Calculated properties

r2SCAN+rVV10 run on rs-ZnO with 8.33 cation% Li and 8.33 cation% Y, stress-free, one quasi-random Zn40Li4Y4O48 cell finished: average effective coordination number of O = 5.8, mean O bond length = 2.142 Å
r2SCAN+rVV10 run on beryllium-doped wurtzite Zn₀.₆₇Mg₀.₃₃O (4.17% of cation sites), stress-free, one quasi-random Zn30Mg16Be2O48 cell finished: average effective coordination number of O = 3.9, mean O bond length = 1.946 Å
r2SCAN+rVV10 run on HfO₂ with the monoclinic P21/c structure and dual cation substitution by Sr (6.25%) and W (6.25%), stress-free, one quasi-random Hf28Sr2W2O64 cell finished: average effective coordination number of O = 3.3, mean O bond length = 2.116 Å
r2SCAN+rVV10 run on HfO₂ in the orthorhombic Pbcn structure with 6.25% Sr and 6.25% Mo substitution on the cation sublattice, stress-free, one quasi-random Hf28Sr2Mo2O64 cell finished: average effective coordination number of O = 2.7, mean O bond length = 2.064 Å
r2SCAN+rVV10 run on ZrO₂ with the monoclinic P21/c structure and dual cation substitution by Mg (6.25%) and Mo (6.25%), stress-free, one quasi-random Zr28Mg2Mo2O64 cell finished: average effective coordination number of O = 3.3, mean O bond length = 2.119 Å
r2SCAN+rVV10 run on antipolar orthorhombic (Pbca) HfO2 with Al on 12.5% of the cation sites and Mo on 6.25% of the cation sites, stress-free, one quasi-random Hf26Al4Mo2O64 cell finished: average effective coordination number of O = 3.2, mean O bond length = 2.083 Å
r2SCAN+rVV10 run on polar orthorhombic Hf₀.₅Zr₀.₅O₂ doped with 3.12% Mg (cation-site basis) with both compensating (1.56%) and uncompensated (1.56%) vacancies on the O sites, stress-free, one quasi-random Zr16Hf15MgO62 cell finished: average effective coordination number of O = 3.4, mean O bond length = 2.134 Å
r2SCAN+rVV10 run on antipolar orthorhombic (Pbca) Hf0.5Zr0.5O2 with Y on 3.12% of the cation sites and F on 1.56% of the anion sites, stress-free, one quasi-random Zr16Hf15YO63F cell finished: average effective coordination number of O = 3.4, mean O bond length = 2.142 Å, average effective coordination number of F = 3.0, mean F bond length = 2.217 Å
r2SCAN+rVV10 run on HfO₂ in the antipolar Pbca structure, dual-substituted on the cation sublattice with 6.25% La and 6.25% Nb, clamped to the polar phase's (001) plane at -2% biaxial strain, in its own lowest orientation, one quasi-random Hf28La2Nb2O64 cell finished: average effective coordination number of O = 3.3, mean O bond length = 2.132 Å
r2SCAN+rVV10 run on (Ca, Mo)-codoped t-HfO₂ (P42/nmc) with dopants on 3.12% and 3.12% of cation sites, respectively, stress-free, one quasi-random Hf30CaMoO64 cell finished: average effective coordination number of O = 3.2, mean O bond length = 2.115 Å
r2SCAN+rVV10 run on gadolinium-doped Hf₀.₇₅Zr₀.₂₅O₂, antipolar orthorhombic phase (Pbca), 6.25% of cation sites doped, 1.56% of oxygen sites vacant as compensation, stress-free, one quasi-random Hf23Zr7Gd2O63 cell finished: average effective coordination number of O = 3.4, mean O bond length = 2.136 Å